Computed values

| formula | case | functional | remark | bulk energy difference ΔE, parent phase minus monoclinic (P21/c) phase [meV per cation] |
|---|---|---|---|---|
| c-HfO2 (111) slab in vacuum (Fm-3m, 8 cation layers) | symmetry-restricted, without adsorbates | one-shot HSE06 on r2SCAN+rVV10 orbitals and geometries | not checked against measurements | 238.1 |
| slab model of the tetragonal Hf0.5Zr0.5O2 (110) surface (P42/nmc, free-standing, 6 cation layers) | indexed on a 3.6 × 3.6 × 5.2 Å cell, Hf and Zr in alternate planes, 1×2 cell, bare, held to its symmetry | HSE06 on r2SCAN+rVV10 geometries | not checked against measurements | 124.8 |
| a free-standing (111) film of 5 cation layers cut from polar orthorhombic (Pca21) ZrO2 | polar axis c, with 6 H2O taken up on each face per 46 Å² cell | r2SCAN on r2SCAN+rVV10 geometries | not checked against measurements | 50.0 |